Crystal & Space group & Theory & Remark & E$_{form}$ [eV atom⁻¹] \\
\hline
Mg$_4$Ga$_2$N & #141 & PBEsol & - & -0.41 \\
Hf3Zr3CoSb2 & P-62m & LDA & doubtful: it includes the strain energy of another functional's geometry & -0.61 \\
VAg$_4$ & #12 & HSE06 & doubtful: it includes the strain energy of another functional's geometry & 0.10 \\
In$_4$Al$_2$NP$_5$ & #6 & MACE-MPA-0 (machine-learned potential) & - & -0.25 \\